{"formula": "gaseous Mo(NCMe)2⁻", "case": "quartet, anion of: bis(acetonitrile)molybdenum", "xc": "ωB97M-V//ωB97X-D3(BJ)", "electronic energy of the doublet relative to the quartet [eV]": 0.24}